DFT results

We ran LDA on wurtzite GaN with 8.33% Ca and 8.33% Zr on the cation sublattice ((0001) film at -2% biaxial strain, one quasi-random Ga40Ca4Zr4N48 cell, uniform polarization reversal through the layered hexagonal structure) (remark: not checked against measurements) and found that its ferroelectric switching barrier is 528.3 meV per formula unit, its energy of the switched state relative to the initial state, with the dopant sites unchanged is 14.1 meV per formula unit and its switched charge density along c divided by two (P_s) is 134.7 μC cm⁻².
When wurtzite GaN with Mg on 8.33% of the cation sites and Si on 8.33% of the cation sites ((0001) film at +2% biaxial strain, one quasi-random Ga40Mg4Si4N48 cell, uniform polarization reversal through the layered hexagonal structure) is calculated with HSE06 on r2SCAN+rVV10 geometries (remark: not checked against measurements), the ferroelectric switching barrier is 452.9 meV per formula unit.
When wurtzite AlN with 16.7% Zn and 16.7% Ge on the cation sublattice (stress-free, one quasi-random Al32Zn8Ge8N48 cell, lowest unconstrained path found for polarization reversal in 48 formula units) is calculated with r2SCAN+rVV10 (remark: not checked against measurements), the ferroelectric switching barrier is 86.9 meV per formula unit.
When Y-doped polar orthorhombic HfO2 (Pca2₁) with Y on 6.25% of cation sites and charge-compensating vacancies on 1.56% of O sites ((001) film at 0% biaxial strain, one quasi-random Hf30Y2O63 cell, lowest unconstrained path found for polarization reversal in 32 formula units) is calculated with LDA (remark: not checked against measurements; the path passes a structure below both polar states), the ferroelectric switching barrier is 34.1 meV per formula unit.
When w-ZnO:Cd with Cd at 8.33% of cation sites ((0001) film at -1% biaxial strain, one quasi-random Zn44Cd4O48 cell, uniform polarization reversal through the layered hexagonal structure) is calculated with HSE06 on r2SCAN+rVV10 geometries (remark: not checked against measurements), the ferroelectric switching barrier is 354.7 meV per formula unit.
We ran LDA on La-doped polar orthorhombic HfO2 (Pca2₁) with La on 6.25% of cation sites and charge-compensating vacancies on 1.56% of O sites ((111) film at +1% biaxial strain, one quasi-random Hf30La2O63 cell, uniform polarization reversal through the tetragonal structure) (remark: not checked against measurements) and found that its ferroelectric switching barrier is 70.0 meV per formula unit, its energy of the switched state relative to the initial state, with the dopant sites unchanged is 39.6 meV per formula unit and its switched charge density along c divided by two (P_s) is 48.5 μC cm⁻².
We ran r2SCAN+rVV10 on Hf0.5Zr0.5O2 (Pca2₁) ((101) film at -1% biaxial strain, one quasi-random Hf16Zr16O64 cell, lowest unconstrained path found for polarization reversal in 32 formula units) (remark: not checked against measurements) and found that its ferroelectric switching barrier is 52.4 meV per formula unit.
When polar orthorhombic (Pca21) ZrO2 with Sc on 6.25% of the cation sites and Cl on 3.12% of the anion sites (stress-free, one quasi-random Zr30Sc2O62Cl2 cell, uniform polarization reversal with oxygen crossing the cation planes, through Pbcm) is calculated with r²SCAN (remark: not checked against measurements), the ferroelectric switching barrier is 118.0 meV per formula unit, the energy of the switched state relative to the initial state, with the dopant sites unchanged is 2.0 meV per formula unit and the switched charge density along c divided by two (P_s) is 64.0 μC cm⁻².